Relaxed structures from a DFT study of SiH2Cl2 adsorbed on bare Ag(111)

They can include metastable forms and reference structures, such as a clean host or a free molecule. Learned potentials proposed many of the starting structures, and made any amorphous part.

A slab (Ag64Cl2H2Si), relaxed in r2SCAN+rVV10 with the first 32 atoms held:
69
Lattice="11.5303 0 0 -5.7651 9.9855 0 0 0 28" pbc="T T F"
Ag 0 1.664 5
Ag 2.883 1.664 5
Ag 5.765 1.664 5
Ag 8.648 1.664 5
Ag -1.441 4.161 5
Ag 1.441 4.161 5
Ag 4.324 4.161 5
Ag 7.206 4.161 5
Ag -2.883 6.657 5
Ag 0 6.657 5
Ag 2.883 6.657 5
Ag 5.765 6.657 5
Ag -4.324 9.153 5
Ag -1.441 9.153 5
Ag 1.441 9.153 5
Ag 4.324 9.153 5
Ag 1.441 0.832 7.354
Ag 4.324 0.832 7.354
Ag 7.206 0.832 7.354
Ag 10.089 0.832 7.354
Ag 0 3.329 7.354
Ag 2.883 3.329 7.354
Ag 5.765 3.329 7.354
Ag 8.648 3.329 7.354
Ag -1.441 5.825 7.354
Ag 1.441 5.825 7.354
Ag 4.324 5.825 7.354
Ag 7.206 5.825 7.354
Ag -2.883 8.321 7.354
Ag 0 8.321 7.354
Ag 2.883 8.321 7.354
Ag 5.765 8.321 7.354
Ag 2.857 0.014 9.687
Ag 5.74 0.015 9.689
Ag 8.624 0.015 9.689
Ag 11.507 0.014 9.687
Ag 1.417 2.508 9.687
Ag 4.3 2.508 9.687
Ag 7.182 2.51 9.691
Ag 10.064 2.508 9.688
Ag -0.025 5.007 9.694
Ag 2.858 5.008 9.693
Ag 5.742 5.007 9.688
Ag 8.622 5.007 9.688
Ag -1.466 7.503 9.691
Ag 1.417 7.503 9.696
Ag 4.3 7.503 9.691
Ag 7.182 7.505 9.685
Ag -0.028 1.677 12.031
Ag 2.857 1.677 12.031
Ag 5.738 1.68 12.035
Ag 8.62 1.68 12.035
Ag -1.475 4.171 12.025
Ag 1.415 4.165 12.026
Ag 4.304 4.17 12.025
Ag 7.179 4.176 12.035
Ag -2.916 6.673 12.027
Ag -0.032 6.676 12.031
Ag 2.861 6.675 12.031
Ag 5.744 6.673 12.027
Ag -4.351 9.169 12.033
Ag -1.471 9.174 12.028
Ag 1.414 9.176 12.028
Ag 4.3 9.173 12.028
H 1.42 4.232 14.532
Cl -0.261 6.473 15.203
Cl 3.088 6.482 15.206
Si 1.416 5.343 15.515
H 1.416 4.894 16.918

A slab (Ag64Cl2H2Si), relaxed in r2SCAN+rVV10 with the first 32 atoms held:
69
Lattice="11.5303 0 0 -5.7651 9.9855 0 0 0 28" pbc="T T F"
Ag 0 1.664 5
Ag 2.883 1.664 5
Ag 5.765 1.664 5
Ag 8.648 1.664 5
Ag -1.441 4.161 5
Ag 1.441 4.161 5
Ag 4.324 4.161 5
Ag 7.206 4.161 5
Ag -2.883 6.657 5
Ag 0 6.657 5
Ag 2.883 6.657 5
Ag 5.765 6.657 5
Ag -4.324 9.153 5
Ag -1.441 9.153 5
Ag 1.441 9.153 5
Ag 4.324 9.153 5
Ag 1.441 0.832 7.354
Ag 4.324 0.832 7.354
Ag 7.206 0.832 7.354
Ag 10.089 0.832 7.354
Ag 0 3.329 7.354
Ag 2.883 3.329 7.354
Ag 5.765 3.329 7.354
Ag 8.648 3.329 7.354
Ag -1.441 5.825 7.354
Ag 1.441 5.825 7.354
Ag 4.324 5.825 7.354
Ag 7.206 5.825 7.354
Ag -2.883 8.321 7.354
Ag 0 8.321 7.354
Ag 2.883 8.321 7.354
Ag 5.765 8.321 7.354
Ag 2.857 0.015 9.688
Ag 5.741 0.014 9.692
Ag 8.625 0.016 9.688
Ag 11.506 0.015 9.688
Ag 1.416 2.51 9.686
Ag 4.298 2.512 9.687
Ag 7.184 2.512 9.687
Ag 10.066 2.51 9.686
Ag -0.025 5.008 9.693
Ag 2.859 5.007 9.688
Ag 5.741 5.007 9.691
Ag 8.623 5.007 9.688
Ag -1.464 7.503 9.696
Ag 1.415 7.503 9.696
Ag 4.301 7.504 9.687
Ag 7.181 7.504 9.687
Ag -0.026 1.68 12.032
Ag 2.854 1.684 12.03
Ag 5.737 1.689 12.022
Ag 8.622 1.683 12.03
Ag -1.472 4.171 12.025
Ag 1.418 4.17 12.026
Ag 4.297 4.177 12.034
Ag 7.179 4.177 12.034
Ag -2.919 6.67 12.026
Ag -0.027 6.668 12.036
Ag 2.864 6.67 12.025
Ag 5.738 6.673 12.035
Ag -4.354 9.17 12.03
Ag -1.478 9.176 12.028
Ag 1.424 9.175 12.028
Ag 4.301 9.169 12.03
H -1.26 9.21 14.553
H 1.201 9.191 14.574
Cl -0.053 6.654 15.125
Si -0.039 8.707 15.226
Cl -0.052 9.289 17.18

A slab (Ag64Cl2H2Si), relaxed in rev-vdW-DF2 with the first 32 atoms held:
69
Lattice="11.6167 0 0 -5.8084 10.0604 0 0 0 28.21" pbc="T T F"
Ag 0 1.676 5.037
Ag 2.905 1.676 5.037
Ag 5.808 1.676 5.037
Ag 8.713 1.676 5.037
Ag -1.452 4.192 5.037
Ag 1.452 4.192 5.037
Ag 4.356 4.192 5.037
Ag 7.26 4.192 5.037
Ag -2.905 6.707 5.037
Ag 0 6.707 5.037
Ag 2.905 6.707 5.037
Ag 5.808 6.707 5.037
Ag -4.356 9.222 5.037
Ag -1.452 9.222 5.037
Ag 1.452 9.222 5.037
Ag 4.356 9.222 5.037
Ag 1.452 0.838 7.409
Ag 4.356 0.838 7.409
Ag 7.26 0.838 7.409
Ag 10.165 0.838 7.409
Ag 0 3.354 7.409
Ag 2.905 3.354 7.409
Ag 5.808 3.354 7.409
Ag 8.713 3.354 7.409
Ag -1.452 5.869 7.409
Ag 1.452 5.869 7.409
Ag 4.356 5.869 7.409
Ag 7.26 5.869 7.409
Ag -2.905 8.383 7.409
Ag 0 8.383 7.409
Ag 2.905 8.383 7.409
Ag 5.808 8.383 7.409
Ag 2.88 0.013 9.76
Ag 5.785 0.014 9.762
Ag 8.69 0.014 9.762
Ag 11.594 0.013 9.761
Ag 1.429 2.526 9.76
Ag 4.334 2.526 9.76
Ag 7.237 2.528 9.764
Ag 10.141 2.526 9.761
Ag -0.024 5.044 9.765
Ag 2.881 5.044 9.764
Ag 5.786 5.043 9.761
Ag 8.688 5.043 9.761
Ag -1.475 7.559 9.763
Ag 1.429 7.558 9.767
Ag 4.334 7.559 9.763
Ag 7.237 7.56 9.759
Ag -0.026 1.689 12.124
Ag 2.88 1.689 12.124
Ag 5.783 1.691 12.127
Ag 8.687 1.691 12.127
Ag -1.482 4.203 12.118
Ag 1.427 4.197 12.116
Ag 4.336 4.202 12.118
Ag 7.235 4.206 12.127
Ag -2.934 6.721 12.12
Ag -0.029 6.723 12.122
Ag 2.883 6.723 12.122
Ag 5.787 6.722 12.12
Ag -4.381 9.236 12.126
Ag -1.48 9.24 12.121
Ag 1.426 9.241 12.121
Ag 4.333 9.239 12.122
H 1.424 4.287 14.741
Cl -0.251 6.544 15.431
Cl 3.116 6.53 15.437
Si 1.427 5.39 15.742
H 1.423 4.931 17.15

A slab (Ag64Cl2H2Si), relaxed in vdW-DF2 with the first 32 atoms held:
69
Lattice="12.2405 0 0 -6.1203 10.6006 0 0 0 29.7248" pbc="T T F"
Ag 0 1.767 5.308
Ag 3.061 1.767 5.308
Ag 6.12 1.767 5.308
Ag 9.181 1.767 5.308
Ag -1.53 4.417 5.308
Ag 1.53 4.417 5.308
Ag 4.59 4.417 5.308
Ag 7.65 4.417 5.308
Ag -3.061 7.067 5.308
Ag 0 7.067 5.308
Ag 3.061 7.067 5.308
Ag 6.12 7.067 5.308
Ag -4.59 9.717 5.308
Ag -1.53 9.717 5.308
Ag 1.53 9.717 5.308
Ag 4.59 9.717 5.308
Ag 1.53 0.883 7.807
Ag 4.59 0.883 7.807
Ag 7.65 0.883 7.807
Ag 10.71 0.883 7.807
Ag 0 3.534 7.807
Ag 3.061 3.534 7.807
Ag 6.12 3.534 7.807
Ag 9.181 3.534 7.807
Ag -1.53 6.184 7.807
Ag 1.53 6.184 7.807
Ag 4.59 6.184 7.807
Ag 7.65 6.184 7.807
Ag -3.061 8.834 7.807
Ag 0 8.834 7.807
Ag 3.061 8.834 7.807
Ag 6.12 8.834 7.807
Ag 3.051 0.007 10.291
Ag 6.111 0.008 10.29
Ag 9.174 0.008 10.29
Ag 12.234 0.007 10.291
Ag 1.522 2.653 10.288
Ag 4.582 2.655 10.29
Ag 7.642 2.656 10.293
Ag 10.702 2.654 10.291
Ag -0.009 5.305 10.29
Ag 3.054 5.305 10.29
Ag 6.113 5.306 10.291
Ag 9.171 5.306 10.291
Ag -1.541 7.958 10.29
Ag 1.522 7.958 10.292
Ag 4.585 7.958 10.29
Ag 7.642 7.958 10.289
Ag -0.003 1.772 12.804
Ag 3.056 1.772 12.805
Ag 6.115 1.772 12.805
Ag 9.176 1.772 12.804
Ag -1.537 4.419 12.798
Ag 1.527 4.415 12.79
Ag 4.588 4.419 12.798
Ag 7.646 4.421 12.805
Ag -3.069 7.072 12.799
Ag -0.009 7.074 12.785
Ag 3.061 7.074 12.785
Ag 6.12 7.072 12.799
Ag -4.594 9.722 12.805
Ag -1.537 9.726 12.798
Ag 1.525 9.728 12.794
Ag 4.589 9.726 12.798
H 1.552 4.806 15.881
Cl 3.218 7.135 16.349
Cl -0.186 7.08 16.353
Si 1.535 5.985 16.762
H 1.542 5.652 18.193
